cubic Y2O3 (Ia-3), Ca on Y's site, on the 8a site with 6 O neighbours at a mean 2.28 Å by HSE06 => nearest-neighbour distance d_NN of Ca (neighbour: O), charge +2 2.20 Å, displacement of Ca from the lattice site in charge state +2 0.38 Å, nearest-neighbour distance d_NN of Ca (neighbour: O), charge +1 2.22 Å, displacement of Ca from the lattice site in charge state +1 0.32 Å, nearest-neighbour distance d_NN of Ca (neighbour: O), charge 0 2.29 Å, displacement of Ca from the lattice site in charge state 0 0.10 Å